DFT results

monoclinic HfO₂, defect pair of an In-for-Hf substitution and an O-site vacancy, on the O site with 3 Hf neighbours at a mean 2.08 Å, net spin 1 μB at charge 0 and 0 μB at charge -1 / HISS (remark: one charge is never the lowest (negative U); such values missed their lab check) / relaxation energy (charge 0, from the geometry of charge -1) 1.60 eV / relaxation energy (charge -1, from the geometry of charge 0) 1.62 eV